PBE run on (101̄0) HfZr₂N₃ surface in P3̄m1, No. 164, 8.4 Å thin film finished: average distance from each atom to its closest neighbor = 2.157 Å, distance between the top and bottom atomic planes of the slab = 7.087 Å, minimum nearest-neighbour distance = 2.031 Å
LDA run on (010) PtCuSn₂ surface in Pnnm, No. 58, 10.5 Å thin film finished: DOS near E_F (about ±0.2 eV) = 0.568 states/eV per atom
PBE run on Ta2O5 in Cmmm, (010) surface, 19.7 Å film finished: electron affinity = 4.63 eV; vs experimental value: Ta2O5 (phase not stated): electron affinity = 3.3 eV
PBEsol run on TiCo2NiSi2 in Pmc21, Al substituting for Si (next to 5 Co, 3 Ni, 2 Si and 2 Ti), 12.5% Al finished: a-axis length = 3.516 Å, b lattice parameter = 7.579 Å, lattice parameter c = 5.179 Å, doped-site bond distance d_avg, averaged over the 12 nearest neighbours = 2.567 Å, ΔV/V (per-atom volumes) = 0.621 %
PET-OMat-S (machine-learned potential) run on CsGeBrCl₂ in Cm, No. 8 finished: bulk modulus B_0 = 9 GPa
PBEsol run on delafossite copper aluminum oxide in R3̄m, No. 166 finished: calculated E_g = 1.94 eV
PBE run on gallium nitride (GaN) finished: calculated E_g = 1.71 eV; vs experimental value: band gap = 3.4 eV (2H)
WC run on Mg2AuCu3 in R-3m, under -0.75% of biaxial strain in the (0001) plane ({111} on the underlying cubic axes) finished: DOS near E_F (about ±0.4 eV) = 0.379 states/eV per atom
LDA run on titanium monosilicide (TiSi) in Cmmm, No. 65 finished: DOS near E_F (about ±0.2 eV) = 0.572 states/eV per atom, average v_F = 4.118 10⁵ m/s
r2SCAN run on hafnium oxide (HfO₂) in P4₂/nmc, No. 137, point defect Hfᵢ⁰, (001)-oriented, in-plane biaxial strain of +2.25%, supercell size 24 atoms finished: calculated width of the largest electronic gap close to E_F = 2.529 eV, calculated HOMO-LUMO gap = 1.165 eV; vs experimental value: undoped HfO2 (phase not stated): band gap = 5.8 eV
HSE06 run on ordered BiSbS₁.₅Te₁.₅ in Cm, No. 8, free-standing 2D crystal, 2 layers thick (remark: doubtful: the run may have ended in a false, metastable or unconverged electronic or spin state) finished: VBM depth below vacuum = 5.59 eV
PBE+D3(BJ) run on ordered Sb₂Se₀.₅Te₂.₅ in P1̄, No. 2, point defect Sbᵢ⁰, relative to the pure elements, supercell of 30 atoms (remark: doubtful) finished: E_form = 2.29 eV
r2SCAN run on CoFe, (110)-oriented slab, thickness ~12 Å, Mn replacing the outermost Fe atoms finished: magnetic moment per atom = 2.49 μ_B/atom
MACE-MPA-0 (machine-learned potential) run on ScGaIn2O6 in R3 finished: formation enthalpy = -2.24 eV/atom
PBEsol run on ordered BiBr₀.₅I₀.₅Cl₂, free-standing 2D crystal finished: formation enthalpy = -0.93 eV/atom
PBE0@PBE run on (112̄0) GaAl₂As₃ surface in P3m1, No. 156, 10.1 Å thin film finished: electron affinity = 3.87 eV
r2SCAN+D3(BJ) run on Be₃CdS₂Te₂ in R3m, No. 160, point defect V_Cd⁰, relative to the pure elements, supercell of 32 atoms (remark: doubtful: it includes the strain energy of another functional's geometry) finished: E_form = 2.92 eV
PBEsol run on InSb in P3m1, Ge substituting for In, 1 in 18 finished: calculated HOMO-LUMO gap = 0.000 eV
PBE run on SnGe₂Te₃ in Cm, No. 8 finished: cell volume per atom = 30.1 Å3/atom
LDA run on TaMoSSe₃ in P3m1, No. 156, point defect V_Se⁰ (site 2 of 3), 24 atoms per supercell (remark: doubtful) finished: DOS near E_F (about ±0.4 eV) = 0.522 states/eV per atom
PBE run on HfMoAs2 in Imm2, (010) surface, 7.1 Å film finished: DOS near E_F (about ±0.2 eV) = 0.707 states/eV per atom
PBE run on W₃GeSi₅ in Fmm2, No. 42, vanadium incorporated on the W sublattice (next to 1 Ge and 9 Si), 1/9 substitution (remark: doubtful) finished: DOS near E_F (about ±0.4 eV) = 0.189 states/eV per atom
SCAN run on WHfO₄ in Pmmm, No. 47 (remark: doubtful: it includes the strain energy of another functional's geometry) finished: formation enthalpy = -2.75 eV/atom
r2SCAN run on (010) IrMoO₅ surface in Amm2, No. 38, 9.8 Å thin film finished: DOS near E_F (about ±0.2 eV) = 0.297 states/eV per atom